homogeneous gas-phase silylation step SiCl4 + SiH2Cl2 → SiHCl2SiCl3 + HCl by ωB97M-V//ωB97X-D3(BJ) (remark: not checked against measurements) → reaction enthalpy at 298 K 96.2 kJ/mol, Gibbs energy of reaction at 100 °C and 1 bar 96.5 kJ/mol, Gibbs energy of reaction at 200 °C and 1 bar 97.5 kJ/mol, Gibbs energy of reaction at 300 °C and 1 bar 98.5 kJ/mol, Gibbs energy of reaction at 400 °C and 1 bar 99.6 kJ/mol
gas-phase reaction SiH3(NMe2) + NH3 → SiH2(NH2)(NMe2) + H2 by r²SCAN-D4//PBE0-D3(BJ) → reaction enthalpy at 298 K -56.8 kJ/mol
gas-phase reaction Al(CH3CH(CH2)CH3)2F → AlH(CH3CH(CH2)CH3)F + CH3C(CH2)CH3 by CCSD(T)//PBE0-D3(BJ) (remark: the same calculation in ωB97M-V missed its lab check) → reaction enthalpy at 298 K 103.9 kJ/mol
gas-phase reaction Hf(N(CH3)2)3Cp + SiH3NHSiH3 → Hf(N(SiH3)2)(N(CH3)2)2Cp + HN(CH3)2, second reactant: a molecular model of an imide bridge; surface modeled: silicon nitride by ωB97M-V//ωB97X-D3(BJ) (remark: not checked against measurements) → reaction enthalpy at 298 K -38.9 kJ/mol, Gibbs energy of reaction at 100 °C and 1 bar -27.4 kJ/mol, Gibbs energy of reaction at 200 °C and 1 bar -25.0 kJ/mol, Gibbs energy of reaction at 300 °C and 1 bar -22.6 kJ/mol, Gibbs energy of reaction at 400 °C and 1 bar -20.3 kJ/mol
gas-phase reaction TiCp2Me2 + NH3 → TiCp2Me(NH2) + CH4 by ωB97M(2)//PBE0-D3(BJ) (remark: not checked against measurements) → reaction enthalpy at 298 K -103.0 kJ/mol
gas-phase reaction WO2F → WO2 + F by ωB97M(2)//PBE0-D3(BJ) → reaction enthalpy at 298 K 594.9 kJ/mol
the gas-phase reaction cyclo[C(CH3)(SiH3)CHCHCHCH] → cyclo[CH(CH3)CHCHCHCH] + SiH2 by r²SCAN-D4//PBE0-D3(BJ) (remark: not checked against measurements) → reaction enthalpy at 298 K 263.8 kJ/mol
gas-phase reaction Ti(OEt)4 + H2 → TiH(OEt)3 + EtOH by ωB97M-V//PBE0-D3(BJ) (remark: not checked against measurements) → reaction enthalpy at 298 K 131.1 kJ/mol, Gibbs energy of reaction at 298 K and 1 bar 116 kJ/mol, Gibbs energy of reaction at 500 K and 1 bar 103 kJ/mol, Gibbs energy of reaction at 700 K and 1 bar 91 kJ/mol
gas-phase reaction Al(CH3CH(CH2)CH3)Br2 → Al(CH3)Br2 + CH3CHCH2 by r²SCAN-D4//PBE0-D3(BJ) (remark: not checked against measurements) → reaction enthalpy at 298 K 79.9 kJ/mol
gas-phase reaction Al(C2H5)2(EtCp) → Al(cyclo[C(CH2CH2)CHCHCHCH])(C2H5) + C2H6 by PBE0-D3(BJ) (remark: not checked against measurements) → reaction enthalpy at 298 K 55.3 kJ/mol, reaction entropy at 298 K and 1 bar 138 J/(mol K)
gas-phase reaction Si(CH3)3(OC(CF3)(CHC(CF3)(O))) → Si(CH3)(OC(CF3)(CHC(CF3)(O))) + C2H6 by CCSD(T)//PBE0-D3(BJ) (remark: not checked against measurements; a ground state's spin is unsure) → reaction enthalpy at 298 K 181.6 kJ/mol
metathesis reaction Nb(CH3)3Cl2 + BH3 → NbH(CH3)3Cl + BH2Cl in the gas phase by ωB97M-V//ωB97X-D3(BJ) (remark: not checked against measurements) → reaction enthalpy at 298 K 61.8 kJ/mol, Gibbs energy of reaction at 100 °C and 1 bar 53.1 kJ/mol, Gibbs energy of reaction at 200 °C and 1 bar 49.7 kJ/mol, Gibbs energy of reaction at 300 °C and 1 bar 46.2 kJ/mol, Gibbs energy of reaction at 400 °C and 1 bar 42.5 kJ/mol